First-principles data

PBEsol run on InSbTe2 [C2/m] finished: energy of formation = -0.1 eV per atom
r²SCAN run on Mo3Co2Ni [P-6m2] finished: energy of formation = 0.3 eV per atom
r²SCAN run on Sb3Cl14Br [I4/m] finished: energy of formation = -0.7 eV per atom
r²SCAN run on Cd7BeS6Se2 [P3m1] finished: energy of formation = -0.8 eV per atom
r²SCAN run on InGa5AsSb5 [P3m1] finished: energy of formation = -0.3 eV per atom
r²SCAN run on Co8Mn3AlGa4 [Pm-3m] finished: energy of formation = -0.3 eV per atom
r²SCAN run on Ca3Ag3BiP2 [P-6] finished: energy of formation = -0.8 eV per atom
HSE06+D3(BJ) run on InSbSe3 [P3m1] (remark: doubtful: it includes the strain energy of another functional's geometry) finished: energy of formation = -0.4 eV per atom
MACE-MPA-0 (machine-learned potential) run on V6GaFe [Pm-3] finished: energy of formation = -0.2 eV per atom
PBEsol run on MnCrB8 [P2/m] finished: energy of formation = -0.3 eV per atom
PBEsol run on MgHfZn [P4/nmm] finished: energy of formation = -0.1 eV per atom
PBEsol run on Cu2InSn [Pmmn], started as Pmmn finished: energy of formation = 0.0 eV per atom